{"compound": "rhombohedral calcium tetrafluoroborate", "space_group": "#148", "method": "r2SCAN+rVV10", "zz component of the Ca electric-field-gradient tensor in its principal axis system [×10²¹ V/m²]": 0.29, "ηQ(Ca)": 0.00, "Ca quadrupolar coupling constant CQ (absolute value) [MHz]": 0.290, "highest nuclear quadrupole resonance frequency of calcium [MHz]": 0.062, "zz component of the B electric-field-gradient tensor in its principal axis system [×10²¹ V/m²]": 0.22, "ηQ(B)": 0.00}
{"compound": "rhombohedral Y₈AsP₄S₃", "space_group": "#166", "method": "DFT-r2SCAN", "zz component of the As electric-field-gradient tensor in its principal axis system [×10²¹ V/m²]": -1.17, "ηQ(As)": 0.00, "As quadrupolar coupling constant CQ (absolute value) [MHz]": 8.81, "highest nuclear quadrupole resonance frequency of arsenic [MHz]": 4.41, "zz component of the S electric-field-gradient tensor in its principal axis system [×10²¹ V/m²]": 0.79, "ηQ(S)": 0.11}
{"compound": "triclinic URbI₂Br₈", "space_group": "#2", "method": "r2SCAN+rVV10", "zz component of the Rb electric-field-gradient tensor in its principal axis system [×10²¹ V/m²]": 1.94, "ηQ(Rb)": 0.34, "Rb quadrupolar coupling constant CQ (absolute value) [MHz]": 6.25, "highest nuclear quadrupole resonance frequency of rubidium [MHz]": 3.18, "zz component of the I electric-field-gradient tensor in its principal axis system [×10²¹ V/m²]": 162, "ηQ(I)": 0.06}
{"compound": "Cs2KRuOF5", "space_group": "I4mm", "method": "DFT-r2SCAN", "zz component of the Cs electric-field-gradient tensor in its principal axis system [×10²¹ V/m²]": -1.33, "ηQ(Cs)": 0.65, "Cs quadrupolar coupling constant CQ (absolute value) [MHz]": 0.110, "highest nuclear quadrupole resonance frequency of cesium [MHz]": 0.023, "zz component of the K electric-field-gradient tensor in its principal axis system [×10²¹ V/m²]": -0.40, "ηQ(K)": 0.01}